At the r²SCAN level, tetragonal Y₄Ru₃Au [P4/mmm, #123] shows a volume of 20.4 Å³ per atom. According to r²SCAN, monoclinic Ra₂AcRuO₆ [C2/m, #12] has a volume of 16.8 Å³ per atom. At the r2SCAN+rVV10 level, As4Te3 [R-3m] shows a volume of 26.0 Å³ per atom. At the r²SCAN level, tetragonal Ni₉SbAs₂ [P4/mmm, #123] shows a volume of 11.7 Å³ per atom. According to r²SCAN, Sr3GaGe3 [C2/m] has a volume of 26.8 Å³ per atom. At the r²SCAN level, hexagonal SrPdP [P6̄m2, #187] shows a volume of 22.1 Å³ per atom. At the r2SCAN+rVV10 level, monoclinic Sr₃ScHf₂As₆ [C2/m, #12] shows a volume of 24.6 Å³ per atom. According to r²SCAN, Ti6Rh2Al [C2/m] has a volume of 15.7 Å³ per atom. At the r²SCAN level, CaMgPd [P-62m] shows a volume of 22.3 Å³ per atom. At the r²SCAN level, rhombohedral SrCa₃Pd₈ [R3m, #160] shows a volume of 19.1 Å³ per atom. According to r²SCAN, tetragonal CsY(BH₄)₄ [I4₁/a, #88] has a volume of 12.2 Å³ per atom. According to r²SCAN, tetragonal Sr₂Rh₄AgSb₃ [P4̄m2, #115] has a volume of 21.5 Å³ per atom.